DFT results

r²SCAN run on monoclinic ZrO2, V_O, threefold O site, neutral (remark: a lower structure may have been missed; this charge state may not be the stable one) finished: d(vacancy–Zr) for the closest Zr = 2.01 Å, distance of the 2nd closest Zr atom from the vacancy site = 2.06 Å, radial distance r from the vacancy centre (3rd nearest Zr atom) = 2.18 Å, d(vacancy–O) for the closest O = 2.48 Å, distance of the 2nd closest O atom from the vacancy site = 2.54 Å